DFT results

* CaGdZn₂Ge₂ (P3̄m1, No. 164): r²SCAN magnetic moment 1.24 μB per atom
* Fe₃Co₄Si (P4/nmm, No. 129): r²SCAN magnetic moment 1.95 μB per atom
* CsNb₂O₄ (Pmm2, No. 25): r²SCAN magnetic moment 0.04 μB per atom
* NaCaAs (P6̄2m, No. 189): r²SCAN+rVV10 magnetic moment 0.00 μB per atom